DFT results

Q: What does r2SCAN give for an O atom (neighbours Ga at 1.84 Å (which has 4 O), Zn at 2.01 Å (4 O), Zn at 2.08 Å (4 O), Zn at 2.10 Å (4 O); 2.9 Å from the defect) at interstitial H (charge -1; as H on metal; nearest metals Zn at 1.6 Å, In at 1.9 Å, Zn at 2.9 Å, In at 3.1 Å and Ga at 3.2 Å) in amorphous InGaZnO4 (cooled at 270 K/ps) (remark: such values missed their lab check; a learned potential made the glass; usually not the lowest form at this charge; the sign means little, as η is near 1)?
A: The C_Q (e²qQ/h) of ¹⁷O is 2.52 MHz and the electric field gradient asymmetry parameter is 0.94.